{"formula": "decomposition of surface-bound SiH3Br to surface-bound SiH2Br and hydrogen adatom on Mo(111)", "xc": "r2SCAN+rVV10//rev-vdW-DF2", "remark": "the same calculation in rev-vdW-DF2 missed its lab check; it probably has a faster way to split", "forward barrier E_a,fwd, referenced to the adsorbed reactant [eV]": 0.04, "transition-state energy relative to the gas-phase reactant [eV]": -2.29}
{"formula": "NH2* → NH* + H* on Ru(0001) precovered with 5.9 × 10¹⁴ NH cm⁻²", "case": "1.02 nm² cell", "xc": "RPBE//rev-vdW-DF2", "remark": "the layer rearranges into a lower form than its reference; counts from the reactant's rearranged layer", "forward barrier E_a,fwd, referenced to the adsorbed reactant [eV]": 1.03}
{"formula": "decomposition of surface-bound CH2OH to surface-bound CHOH and hydrogen adatom on Rh(211)", "xc": "RPBE//rev-vdW-DF2", "forward barrier E_a,fwd, referenced to the adsorbed reactant [eV]": 0.21}
{"formula": "the reaction CH3N(CH3)CH2CH2NCH3* → CH3N(CH3)CH2CHNCH3* + H* on Ni/Si-terminated NiSi(111)", "xc": "RPBE//rev-vdW-DF2", "forward barrier E_a,fwd, referenced to the adsorbed reactant [eV]": 1.29}